Computed values

RPBE//rev-vdW-DF2 run on the reaction CH2CH(C)O* → CHCH(C)O* + H* on Mo(111) finished: forward barrier Ea,fwd, referenced to the adsorbed reactant = 0.66 eV
r2SCAN+rVV10//rev-vdW-DF2 run on decomposition of adsorbed CCHCCHC to adsorbed CHCCHC and adsorbed atomic carbon on the Ru(10-11) surface (remark: the same calculation in rev-vdW-DF2 missed its lab check) finished: forward barrier Ea,fwd, referenced to the adsorbed reactant = 0.42 eV